Computed values

Compound & Symmetry & Theory & Intraband plasma frequency [eV] & vF,rms [×10⁵ m/s] & ρ·λ [×10⁻¹⁶ Ω m²] & Smallest principal plasma frequency [eV] & Highest plasma frequency ωp in any direction [eV] & Electrical resistivity times electron mean free path (ρ·λ) for transport along the best axis [×10⁻¹⁶ Ω m²] \\
\hline
Zn2SnSb2 & I4cm & r²SCAN+rVV10 & 2.65 & 5.85 & 45.2 & 2.56 & 2.84 & 39.7 \\
CaAgIn3 & I4mm & r2SCAN & 5.41 & 9.87 & 17.5 & 3.18 & 6.23 & 13.7 \\
TaNb3C2As2 & P3m1 & r2SCAN & 5.16 & 6.79 & 12.9 & 4.92 & 5.60 & 11.5 \\
LaCu4Ge2 & Cmmm & r2SCAN & 5.62 & 8.31 & 13.3 & 5.17 & 6.25 & 11.9 \\